{"compound": "B2NP", "space_group": "R3m, rhombohedral", "method": "optB88-vdW", "hole mass (harmonic mean over directions) [m_e]": 0.323}